Computed values

Calculations on a Zn atom (neighbours O at 1.89, 1.99, 2.03 and 2.12 Å; nearest metal Ga at 2.61 Å; 2.71 Å from the defect) at interstitial H (charge 0; as H on metal; nearest metals Zn at 1.7 Å, In at 2.4 Å, Zn at 2.7 Å, Zn at 3.0 Å and Zn at 3.8 Å) in a-InGaZnO4 (low density, 5.53 g/cc) with r²SCAN (remark: a learned potential made the glass; the structure isn't a minimum in HSE06; the isotropic part lacks core polarization; this form is never the stable one in HSE06) yield an a_iso(⁶⁷Zn) of -10.2 MHz, a ⁶⁷Zn HFC tensor principal value of least magnitude of -9.4 MHz, a zinc-67 principal hyperfine parameter A of intermediate magnitude of -10.2 MHz and a largest-magnitude principal value of the ⁶⁷Zn hyperfine tensor of -10.8 MHz.
Calculations on a Zn atom (neighbours O at 1.92, 1.93 and 1.93 Å; nearest metal Zn at 2.91 Å; 2.05 Å from the defect) at an O vacancy (charge +1; the missing O was bonded to 4 Zn; nearest metals Zn at 1.8 Å, Zn at 2.0 Å, Zn at 2.1 Å, Ga at 2.9 Å and Zn at 3.0 Å) in a-Ga-Zn-O (cation ratio Ga:Zn = 1:2) with HSE06 on r2SCAN geometries (remark: not checked against measurements; a learned potential made the glass; the isotropic part lacks core polarization; this form is never the stable one in HSE06) yield an a_iso(⁶⁷Zn) of 56.6 MHz, a ⁶⁷Zn HFC tensor principal value of least magnitude of 52.8 MHz, a zinc-67 principal hyperfine parameter A of intermediate magnitude of 53.4 MHz and a largest-magnitude principal value of the ⁶⁷Zn hyperfine tensor of 63.6 MHz.